| compound | case | functional | remark | activation energy for permeation, from the gas phase to the top of the easiest path through the glass [eV] | energy barrier for diffusion along the easiest path through the glass (highest point minus lowest-energy site) [eV] |
|---|---|---|---|---|---|
| organosilica glass (SiCOH) with Si:CH3 = 3:2 (model composition Si27C18O45H54) | one CO2 molecule, diffusion bottleneck in a single cell, its center 1.68 Å from the closest atom of the guest-free glass, closest contact d(O–H) = 2.33 Å | r²SCAN on r²SCAN+rVV10 geometries | not checked against measurements; the glass is a bond-switching model | 0.32 | 0.46 |